Computed values

According to PBEsol, Sb substituting for Sn (site 4 of 4) in Ag9Cu3Sn4 (space group Pm) (1 in 8) has a ΔE_sub of 0.3 eV.
At the r2SCAN+D3(BJ) level, a two-dimensional structure of monoclinic W₂ReS₄Se₂ (space group Cm) (1 layer) shows a heat of formation of -0.6 eV atom⁻¹.